| crystal | space group | theory | colour CIELAB (L*) | colour CIELAB (a*) | colour CIELAB (b*) | colour CIELAB (C*) |
|---|---|---|---|---|---|---|
| PbFCl-type EuOCl | P4/nmm | r2SCAN | 41 | 2 | 5 | 5 |
| Mg4CuAu5 | P4/mmm | r2SCAN | 93 | 0.00 | 2 | 2 |
| CuAuZn4 | C2/m | r2SCAN | 90 | 0.00 | 4 | 4 |
| C3 O1 S3 Y8 | R-3m | r2SCAN | 62 | -2 | 1 | 2 |
| Rh1 Sr2 Zn2 | C2/m | r2SCAN | 80 | -2 | 3 | 3 |
| Ir3 Ti1 Zn2 | Cmmm | r2SCAN | 76 | 1 | -2 | 2 |
| zirconium(IV) telluride | C2/m | r2SCAN+rVV10 | 72 | -3 | -1 | 3 |
| Ge2 La4 Sn5 | P2/m | r2SCAN | 77 | 1 | 1 | 1 |